When thiophene adsorbed on amorphous SiO2 with 4.1 F per nm² (coverage 0.69 per nm², intact) is calculated with RPBE-D3//r²SCAN+rVV10 (remark: not checked against measurements; one small patch, and a learned potential made the glass; the surface is metastable, as it has a lower form), the Ead (negative values indicate attraction to the surface) is -0.47 eV.